Computed values

Formula  Symmetry  Case  Functional  Result
AlGaO3  No. 155  -  r²SCAN  NN Al–O separation 1.87 Å; NN Ga–O separation 1.91 Å
BiF5  No. 87  (110) surface plane, terminated by F over F and BiF, from the bulk band edges  HSE06  electron affinity 8.13 eV